2H-CSi [P6$_3$mc], input structure: wurtzite (B4) | PET-OMat-S (machine-learned potential) | energy relative to the P3m1 phase: -535.0 meV per atom
4H-ZnS [P63mc] | Stillinger-Weber (force field) | energy relative to the P3m1 phase: 0.00 meV per atom
Zn2SSe [P-4m2] | DFT (PBEsol) | energy relative to the P3m1 phase: -4.21 meV per atom
zinc-blende Si$_{0.5}$Ge$_{0.5}$ | DFT (PBE) | energy relative to the P3m1 phase: -9.30 meV per atom